Calculated properties

Crystal & Method & Remark & Migration barrier of the Cu_Rh–V_Rh complex [eV] \\
\hline
copper diffusing through bulk rhodium & r2SCAN & this method missed its lab check & 1.65 \\